Calculated properties

formula, symmetry, functional, E_f [eV atom⁻¹]
BaCa4Te2Se3, Cm, DFT-HSE06, -2.04